ZrHfGeS6 (P3m1, no. 156) was studied in rVV10, where its E_f equals -1.22 eV atom⁻¹.